DFT results

| compound | symmetry | case | method | remark | isotropic ²⁷Al hyperfine coupling a [MHz] | axial ²⁷Al hyperfine coupling b (A∥ = a + 2b) [MHz] |
|---|---|---|---|---|---|---|
| wurtzite AlN | P63mc | Ti on Al's site next to interstitial H, charge +1, spin 1/2, about Cs symmetry, nucleus: Al with 4 N at 1.89 to 1.90 Å, 3.2 Å from the atom with the most spin, mean of 2 alike | r²SCAN on HSE06 geometries | this charge is never the stable one; the isotropic part lacks core polarization | 4.46 | 0.69 |
| α-Al2O3 | R-3c | C on O's site next to Ca on Al's site, charge 0, spin 1/2, about C1 symmetry, nucleus: Al with 6 O at 1.84 to 2.02 Å, 2.56 Å from the atom with the most spin | r²SCAN on HSE06 geometries | this charge is never the stable one; the isotropic part lacks core polarization | 18.7 | 1.38 |